Computed values

Within r2SCAN+rVV10, m-phase ZrO$_2$ (P21/c) containing barium at 3.12% and tungsten at 3.12% of all cations (σ = 0, single SQS configuration, Zr$_{30}$BaWO$_{64}$) (remark: not checked against measurements) is found to have an energy relative to the polar Pca21 phase of -23.4 meV per formula unit.
Within HSE06 on r2SCAN+rVV10 geometries, Tb-doped monoclinic ZrO$_2$ (P21/c) with Tb on 6.25% of cation sites and charge-compensating vacancies on 1.56% of O sites (σ = 0, single SQS configuration, Zr$_{30}$Tb$_2$O$_{63}$) (remark: not checked against measurements) is found to have an energy relative to the polar Pca21 phase of -53.5 meV per formula unit.
m-phase ZrO$_2$ (P21/c) containing scandium at 9.38% and vanadium at 9.38% of all cations (σ = 0, single SQS configuration, Zr$_{26}$Sc$_3$V$_3$O$_{64}$) was studied in LDA (remark: not checked against measurements), where its energy relative to the polar Pca21 phase equals -30.0 meV per formula unit.
Within r2SCAN+rVV10, monoclinic (P21/c) ZrO$_2$ where Al occupies 3.12% of the cation sites and H occupies 1.56% of the anion sites (σ = 0, single SQS configuration, Zr$_{31}$AlO$_{63}$H) (remark: not checked against measurements) is found to have an energy relative to the polar Pca21 phase of -28.1 meV per formula unit.
Within r2SCAN+rVV10, m-phase HfO$_2$ (P21/c) containing calcium at 6.25% and tantalum at 12.5% of all cations (σ = 0, single SQS configuration, Hf$_{26}$Ta$_4$Ca$_2$O$_{64}$) (remark: not checked against measurements) is found to have an energy relative to the polar Pca21 phase of -58.1 meV per formula unit.
Within HSE06 on r2SCAN+rVV10 geometries, tetragonal (P42/nmc) HfO2 with Al on 3.12% of the cation sites and V on 3.12% of the cation sites (stress-free, one quasi-random Hf30AlVO64 cell) (remark: the same calculation in r2SCAN+rVV10 missed its lab check; the tetragonal cell is distorted, and is tetragonal only on average) is found to have an energy relative to the polar Pca21 phase of 21.0 meV per formula unit.
Within PBEsol, non-polar orthorhombic (Pbcn) HfO2 with La on 6.25% of the cation sites and compensating vacancies on 1.56% of the O sites, with the dopants filling adjacent cation planes in turn, normal to the polar phase's b axis (stress-free, Hf30La2O63 cell) (remark: not checked against measurements) is found to have an energy relative to the polar Pca21 phase of 64.5 meV per formula unit.
Within r2SCAN+rVV10, non-polar orthorhombic (Pbcn) Hf0.5Zr0.5O2 with Ge on 3.12% of the cation sites and Ti on 3.12% of the cation sites (stress-free, one quasi-random Hf15Zr15GeTiO64 cell) (remark: not checked against measurements) is found to have an energy relative to the polar Pca21 phase of 54.6 meV per formula unit.
Within HSE06 on r2SCAN+rVV10 geometries, non-polar orthorhombic HfO$_2$ (space group Pbcn) doped with 6.25 cat.% Eu and charge-balanced by oxygen vacancies on 1.56% of oxygen sites (σ = 0, single SQS configuration, Hf$_{30}$Eu$_2$O$_{63}$) (remark: not checked against measurements) is found to have an energy relative to the polar Pca21 phase of 28.3 meV per formula unit.
Within r2SCAN+rVV10, lanthanum- and vanadium-codoped HfO$_2$, space group Pbcn (No. 60), cation-site fractions 6.25% La and 6.25% V (σ = 0, single SQS configuration, Hf$_{28}$La$_2$V$_2$O$_{64}$) (remark: not checked against measurements) is found to have an energy relative to the polar Pca21 phase of 28.7 meV per formula unit.
Within LDA, m-phase Hf$_{0.5}$Zr$_{0.5}$O$_2$ (P21/c) containing magnesium at 3.12% and tantalum at 6.25% of all cations (σ = 0, single SQS configuration, Zr$_{15}$Hf$_{14}$Ta$_2$MgO$_{64}$) (remark: not checked against measurements) is found to have an energy relative to the polar Pca21 phase of -43.1 meV per formula unit.
Al,Y-codoped t-HfO$_2$ (P42/nmc) with 3.12% Al and 3.12% Y on the cation sublattice and 1.56% of O sites vacant for charge compensation (σ = 0, single SQS configuration, Hf$_{30}$AlYO$_{63}$) was studied in LDA (remark: the same calculation in r2SCAN+rVV10 missed its lab check; the tetragonal cell is distorted, and is tetragonal only on average), where its energy relative to the polar Pca21 phase equals 20.5 meV per formula unit.
antipolar orthorhombic Hf$_{0.5}$Zr$_{0.5}$O$_2$ (space group Pbca) with substitutional silicon at 3.12% of cation sites and charge-uncompensated vacancies at 3.12% of O sites (σ = 0, single SQS configuration, Zr$_{16}$Hf$_{15}$SiO$_{62}$) was studied in LDA (remark: not checked against measurements; an electronic state is unsure), where its energy relative to the polar Pca21 phase equals -3.4 meV per formula unit.
Within PBEsol, antipolar orthorhombic (Pbca) ZrO2 with Ga on 3.12% of the cation sites and V on 3.12% of the cation sites (stress-free, one quasi-random Zr30GaVO64 cell) (remark: not checked against measurements) is found to have an energy relative to the polar Pca21 phase of 0.2 meV per formula unit.
Within PBEsol, tetragonal P42/nmc ZrO$_2$ co-doped with La on 6.25% of cation sites and Cl on 3.12% of anion sites (σ = 0, single SQS configuration, Zr$_{30}$La$_2$O$_{62}$Cl$_2$) (remark: the same calculation in r2SCAN+rVV10 missed its lab check; the tetragonal cell is distorted, and is tetragonal only on average) is found to have an energy relative to the polar Pca21 phase of 12.8 meV per formula unit.